First-principles data

formula  system  method  remark  result
a-In–Ga–Zn–O with cation ratio In:Ga:Zn = 4:1:1  O atom (bonded to 3 In; 3.41 Å from the defect) at interstitial H (charge -1; as a hydroxyl; nearest metals Ga at 2.4 Å, In at 2.6 Å, In at 2.7 Å, In at 2.8 Å and In at 3.2 Å)  r²SCAN  not checked against measurements; a learned potential made the glass; metals trap two of the electrons, and in HSE06 such forms are almost never as stable as charge +1; includes a lasting rearrangement of the glass; without the cell's charged background, about 0.2 eV higher per unit of positive charge; with the core hole its sign may differ  O 1s binding energy shift without final-state effects, relative to the O average in the defect-free film -0.07 eV; initial-state ΔBE(O 1s) vs. the same atom without the defect 0.06 eV
amorphous In-Zn-O with In:Zn = 1:3  In atom (bonded to 6 O; 3.83 Å from the defect) at an O vacancy holding two H (charge +2; as one H on metal and a hydroxyl; the missing O was bonded to 2 In and 2 Zn; nearest metals Zn at 1.8 Å, Zn at 2.3 Å, In at 2.5 Å, In at 2.6 Å and Zn at 2.8 Å)  r²SCAN  not checked against measurements; a learned potential made the glass; without the cell's charged background, about 0.2 eV higher per unit of positive charge; with the core hole its sign may differ  In 1s binding energy shift without final-state effects, relative to the In average in the defect-free film -0.28 eV; initial-state ΔBE(In 1s) vs. the same atom without the defect -0.03 eV
beta-Si3N4  Si self-interstitial (Si_i), charge -3, spin 1/2, about C3h symmetry, nucleus: Si with 4 N at 1.81 to 1.94 Å and 1 Si at 2.34 Å, 2.34 Å from the atom with the most spin, mean of 3 alike  HSE06  the isotropic part lacks core polarization  ²⁹Si HFC Axx (principal value of smallest magnitude) 29.3 MHz; ²⁹Si principal hyperfine coupling constant (intermediate in magnitude) 29.3 MHz; largest-magnitude principal value of the ²⁹Si hyperfine tensor 34.2 MHz
gaseous MoO(NH2)2  name: diamidooxomolybdenum  ωB97M-V//ωB97X-D3(BJ)  a ground state's spin is unsure  electronic energy of the triplet state with respect to the singlet state 0.07 eV
bridged organosilica glass (SiCOH) with 25% CH2 and 75% O bridges (simulated as Si32C16O48H32)  one HF molecule, bottleneck ring of one model cell (9 Si, 3 C, 6 O), center-to-nearest-atom distance 1.52 Å in the undisturbed glass, minimum contact distance 2.17 Å (F···H)  PBE0-D3(BJ) on r²SCAN+rVV10 geometries  not checked against measurements; the glass is a bond-switching model  bottleneck energy of the easiest permeation path through the glass, relative to the permeant in vacuum -0.06 eV; diffusion energy barrier ΔE_diff (top of the easiest pathway through the glass, with the lowest-energy site as zero) 0.46 eV
B_Al at the 180° domain wall parallel to (21-30) in hexagonal wurtzite AlN  kinked IDB*, kink spacing 2½ cells, migrating by kink motion, charge state 0, one defect per 82 Å² of wall  r²SCAN on r²SCAN+rVV10 geometries  not checked against measurements  defect–domain-wall binding energy (positive = attractive) 0.223 eV; unsigned energy difference of the defect between the two domains 0.000 eV
SiPh(OMe)3 adsorbed on bare RuO2(110)  molecularly adsorbed at 0.85 per nm²  r²SCAN+rVV10  the slab's magnetism is unchecked; the slab's magnetism is probably much exaggerated; at best metastable, as a reacted form is lower in r2SCAN+rVV10  shortest adsorbate–surface O–Ru distance 2.19 Å; largest Δr(Si–O) upon adsorption 0.052 Å; largest Δr(C–O) upon adsorption 0.035 Å; largest Δr(Si–C) upon adsorption -0.013 Å
rearranged configuration of clean monoclinic HfO2(001) after HCl adsorption at 5.7 molecules/nm²  reaction HCl(g) → HCl(surface, split or whole), surface unit cell of 1.05 nm²  RPBE//r²SCAN+rVV10  not checked against measurements; a rebuilt layer, which a real surface needn't reach  integral reaction energy at this coverage, averaged from zero coverage -0.75 eV; mean energy of reaction for raising the coverage from 2.8 per nm² to this value -0.26 eV
amorphous Ga-Zn-O with Ga:Zn = 1:5  O atom (bonded to 2 Ga and 1 Zn; 2.53 Å from the defect) at an O vacancy holding two H (charge +2; as one H on metal and a hydroxyl; the missing O was bonded to 2 Ga and 1 Zn; nearest metals Ga at 1.4 Å, Zn at 1.9 Å, Ga at 2.3 Å, Zn at 3.6 Å and Zn at 3.6 Å)  r²SCAN  such values missed their lab check; a learned potential made the glass; includes a lasting rearrangement of the glass  nuclear quadrupole coupling constant C_Q of ¹⁷O 5.57 MHz; quadrupolar asymmetry 0.14
overlayer of Br atoms on C49-TiSi2(021) (Si termination, a < c < b)  1.36 nm² surface supercell  rev-vdW-DF2  not checked against measurements; the surface itself rearranges  ΔEf per adsorbate at 8.8 nm^-2 vs. Br2(g), mean -1.64 eV; ΔEf per adsorbate at 9.6 nm^-2 vs. Br2(g), mean -1.56 eV
gas-phase dissociative electron attachment e⁻ + Pt(CO)2(CNMe) → Pt(CO)(CNMe)⁻ + CO  CNMe: methyl isocyanide  ωB97M-V//ωB97X-D3(BJ)  not checked against measurements  thermodynamic threshold (T = 0 K) 0.30 eV
gas-phase reaction NbBr3 → NbBr2 + Br  -  rev-vdW-DF2//PBE0-D3(BJ)  not checked against measurements  ΔH_rxn at 298 K 372.7 kJ mol⁻¹
one In atom filling a single Si vacancy in the top atomic layer of the Si-terminated (111) facet of CoSi2  -  rev-vdW-DF2  this method missed its lab check on pure metals; the thin clean slab is slightly more stable with its upper planes slid  E_form(In_Si) with respect to InH3(g) − 3/2 H2(g) and solid Si -1.78 eV; energy of the impurity at this site relative to the same kind of site 6.1 Å deep (negative means more stable here) -1.64 eV
GaN(10-10), with one OH on each top Ga and one H on each top N  etch step *Ga + *OH + HCl(g) → *Ga-Cl + H2O(g) (HCl turning OH into H2O), 0.99 nm² cell  r²SCAN+rVV10  the saddle covers only a later part of the step  dipole change Δμ per cell along the outward surface normal (TS minus starting surface) 0.01 e Å
a-In–Ga–Zn–O with cation ratio In:Ga:Zn = 1:4:1  O atom (bonded to 1 In, 1 Ga and 2 Zn at 1.84 to 2.14 Å), pristine structure from quench run 2  LAK on r²SCAN geometries  such values missed their lab check; a learned potential made the glass  nuclear quadrupole coupling constant C_Q of ¹⁷O 2.97 MHz
oxygen atom transfer from adsorbed IrO(Me-amd) to the Ir(111) surface leaving adsorbed Ir(Me-amd)  Me-amd: N,N'-dimethylacetamidinate  optB88-vdW//rev-vdW-DF2  the same calculation in rev-vdW-DF2 missed its lab check; the barrier may be far too high, as the path may not begin at the reactant's lowest pose  ETS − EIS, with the adsorbed reactant as initial state 1.03 eV
CoAl(001)/PbTiO3(001)/CoAl(001) capacitor (P4mm film, Co-terminated electrodes) under short-circuit boundary conditions  tFE = 17 cation layers, PbO-terminated, CoAl (CsCl type) strained to the FE lattice, sharp interfaces, single domain, layer index starting at the interface at the tail of P  r²SCAN+rVV10  not checked against measurements  average cation charge from Bader analysis in cation layer 7 1.43 e; average cation charge from Bader analysis in cation layer 8 2.30 e; average cation charge from Bader analysis in cation layer 9 1.43 e; average cation charge from Bader analysis in cation layer 10 2.30 e; average cation charge from Bader analysis in cation layer 11 1.43 e; average cation charge from Bader analysis in cation layer 12 2.30 e
Cl at the coincidence interface of Ir(111) with Ti-terminated TiN(111)  substituting on the most compressed Ir site, one solute atom per 1.02 nm², matched at 16:13 surface cells, rotated by 13.9°, TiN strained by 0.8% and 0.8%  r²SCAN  not checked against measurements; an idealized interface, with no sites tried inside the TiN  segregation energy ΔE_seg from a bulk Ir substitutional site (negative if bound) -0.45 eV
Ge  Ga-vacancy complex (GaGe–VGe), total spin moment of 0 μB in the -1 charge state and 1 μB in the -2 charge state  HSE06  the spin is unsure; depends on the cell's size; such values missed their lab check  free-to-bound emission linewidth at 0 K (electron capture in charge state -1) 0.06 eV; emission FWHM at 0 K for hole capture in charge state -2 0.03 eV
sinoite (Si2ON2)  P replacing Si (PSi)  r²SCAN  -  QTAIM charge of the P atom with the defect in the +1 charge state 3.73 e; QTAIM charge of the P atom with the defect in the -1 charge state 2.18 e
an As dangling bond (backed by two Ga and one Al) near the interface of Al2O3 on As-terminated GaAs(001)  1.0 Å into the GaAs from interface 2, the lower As-terminated (001) face of GaAs against Al2O3, total charge +1, reaction: among the atoms of As-H + H in a bond of the channel, a step that breaks As-Al and As-H and forms As-H and Ga-As  HISS  one path at one site in one model; a more direct path may be much lower; not checked against measurements  forward reaction barrier 0.78 eV; backward barrier 1.84 eV
gas-phase dissociative electron attachment e⁻ + AlCl(OSiMe3) → Al(OSiMe3) + Cl⁻  -  ωB97M-V//ωB97X-D3(BJ)  not checked against measurements  thermodynamic threshold (T = 0 K) -0.75 eV
low-density non-crystalline InGaZnO4 (mass density 5.24 g/cm³)  O atom (bonded to 1 In and 2 Zn at 1.90 to 1.99 Å), pristine structure from quench run 4  HSE06 on r²SCAN geometries  such values missed their lab check; a learned potential made the glass  nuclear quadrupole coupling constant C_Q of ¹⁷O 5.21 MHz
the gas-phase reaction Ru(chd)(CO)2 + SiH(OSiH3)3 → RuH(Si(OSiH3)3)(chd)(CO)2  second reactant: a molecular model of a hydride; surface modeled: silica; chd: 1,3-cyclohexadiene  ωB97M-V//ωB97X-D3(BJ)  not checked against measurements; the bond is only partly broken in the product  heat of reaction ΔH at 298 K -130.2 kJ mol⁻¹; ΔG of reaction at 100 °C and 1 bar -54.8 kJ mol⁻¹; ΔG of reaction at 200 °C and 1 bar -34.0 kJ mol⁻¹; ΔG of reaction at 300 °C and 1 bar -13.2 kJ mol⁻¹; ΔG of reaction at 400 °C and 1 bar 7.4 kJ mol⁻¹